DFT results

Compound  Space group  Theory  Electrons per atom (filled shells, Sn 5s)  Band centre from the valence band top (filled shells, Sn 5s) [eV]  Electrons per atom (filled shells, Sn 5p)  Band centre from the valence band top (filled shells, Sn 5p) [eV]  Electrons per atom (filled shells, As 4s)  Band centre from the valence band top (filled shells, As 4s) [eV]
Sn(AsO4)F  Pnma  r²SCAN  0.6  -7.43  0.8  -4.73  0.5  -8.52